Calculated properties

Calculations on a surface O atom (bonded to 3 Mo, and to Si of the adsorbate; 0.2 Å above the adsorbate-free surface's top heavy atom) beside reacted SiH2(NEt2)2 (split into C8H21N2Si (on O) and H (on Mo)) on half-monolayer (2×1) phase of O in triply coordinated sites on Mo(110) (adsorbed at an areal density of 0.55/nm²) with r²SCAN+rVV10 (remark: other products may be lower) yield a shortest O–Mo bond length of 2.12 Å, a maximum bond distance r<sub>max</sub>(O–Mo) of 2.22 Å and a substrate–adsorbate bond distance d(O–Si) of 1.71 Å.